Calculated properties

Formula & Symmetry & Case & Method & Volume [A^3/atom] \\
\hline
AgAuZnSiS4 & I-4 & +1% biaxial strain in the (001) plane & DFT-HSE06 & 20.9 \\
Fe3MnCo2Ni6 & Pm & - & PET-OMat-S (machine-learned potential) & 11.2 \\
Nb15Cr & Cmmm & - & DFT-r2SCAN & 17.6 \\
V$_{4}$CrMn & P4/mmm & biaxially strained by +1.2% in the (100) plane & DFT (LDA) & 12.0 \\